Simulation summary

alpha-Zr (112̄3) surface (P6₃/mmc, #194) | r2SCAN+rVV10 | specific surface energy 2.13 J m⁻² [expt.: Zr (α (hcp), P63/mmc): mean surface energy = 1.9 J/m²]
orthorhombic Pb₂₃GeO₂₄ (011) surface (Amm2, #38) | r2SCAN+rVV10 | specific surface energy 0.48 J m⁻²
orthorhombic Ca₂SnO₄ (100) surface (Pbca, #61) | r2SCAN | specific surface energy 1.19 J m⁻²
tetragonal ScZr₂Sb (211) surface (P4₂/mmc, #131) | PBEsol | specific surface energy 1.40 J m⁻²